First-principles data

According to WC, AlB2-type CaSi2 (space group P6/mmm) (at 2.5 GPa) has an electronic density of states near the Fermi level (within about 0.2 eV) of 0.486 states/eV per atom and an average Fermi velocity of 6.740 10⁵ m/s. At the DFT-PBEsol level, SrLa2 (space group I4/mmm, No. 139) shows an electronic density of states near the Fermi level (within about 0.2 eV) of 1.147 states/eV per atom, an average Fermi velocity of 2.896 10⁵ m/s, a VRH shear modulus G of 13.08 GPa, a VRH-averaged elastic modulus E of 32.51 GPa, a single-crystal elastic constant C11 of 46.59 GPa and a single-crystal elastic constant C12 of -0.92 GPa.